Within PBEsol on HSE06 geometries, Mg on Ga's site next to Zn on Ga's site in wurtzite GaN [P63mc] (charge 0, spin 1, about Cs symmetry, nucleus: N with 2 Ga at 1.92 Å, 1 Zn at 2.08 Å and 1 Mg at 2.09 Å, with the most spin) (remark: probably depends on the cell's size; not a gapped ground state in this method) is found to have a ¹⁴N isotropic hyperfine coupling constant of 4.92 MHz, a nitrogen-14 anisotropic hyperfine parameter (A∥ − a)/2 of 7.37 MHz, a ¹⁴N quadrupole coupling constant e²qQ/h of 1.49 MHz and an integrated spin magnetization in the atom's Voronoi volume of 0.377 electrons.